DFT results

Ni6Co2Cu3Al [Immm, No. 71] by EAM (force field) → polycrystalline shear wave velocity 2.762 km/s, elastic-constant Debye temperature TD 407.4 K
CaScPt2Al [I-4m2, No. 119] by r2SCAN-L → D(E) averaged from about 0.2 eV below to about 0.2 eV above EF 0.551 states/eV per atom
TaNb3Ti2C6 [C2/m, No. 12] by r²SCAN → cell volume per atom 10.9 Å3/atom
BiGaSe3 [P-1, No. 2], neutral missing gallium atom, supercell size: 30 atoms by r²SCAN → largest on-site spin moment 0.195 μ_B
ZnPS3, neutral P vacancy in a sheet, 30-atom cell by HSE → vertical distance between the top and bottom atoms 4.484 Å, average outward displacement of the defect's nearest neighbors -0.387 Å, maximum host-atom displacement 1.876 Å
HfTaNb6 [Amm2, No. 38] by r2SCAN+rVV10 → D(E) averaged from about 0.4 eV below to about 0.4 eV above EF 1.306 states/eV per atom
Sr2YAgSe4 [P2/m], neutral Se interstitial, 32-atom cell, from the pure elements by HSE (remark: doubtful: it includes the strain energy of another functional's geometry) → E_f 1.04 eV
HfSe3 [P21/m, No. 11], magnesium on the hafnium site, 1/8 substitution by rVV10 → D(E) averaged from about 0.4 eV below to about 0.4 eV above EF 0.317 states/eV per atom
NiO2 [P63mc, No. 186] by PBEsol+DMFT → maximum long-time d-shell magnetic moment in the paramagnetic phase 0.024 μ_B, largest instantaneous d-shell magnetic moment 1.190 μ_B
CaMgCu [P31m, No. 157] by GGA-PBEsol → D(E) averaged from about 0.4 eV below to about 0.4 eV above EF 0.607 states/eV per atom
RhTe6Cl3 [R-3c, No. 167], neutral chlorine self-interstitial, 40-atom cell, μi = μi(pure element) by PET-MAD-S 1.6 (machine-learned potential) (remark: doubtful: it includes the strain energy of another functional's geometry) → E_f -0.05 eV
In3Al2P2As3 [Imm2], (100) surface, 4.1 Å film by HSE → calculated smallest valence-to-conduction band gap at the same k-point 2.411 eV
RhPd5(110) surface [P4/mmm, No. 123], 7.7-Å-thick slab by vdW-DF-cx → work function Φ 5.30 eV
Ta4CoIr3Ge4 [Pm, No. 6] by PET-OMat-S (machine-learned potential) → formation enthalpy -0.43 eV/atom
Tc2P3, (100) surface slab, t ≈ 10 Å, outermost P atoms replaced with Sb by HSE12 → calculated band gap 0.00 eV
Ti2FeCoSb2 [P-4m2], Nb substituting for Ti, 1 in 8 by GGA-PBEsol → substitution energy E_sub 0.02 eV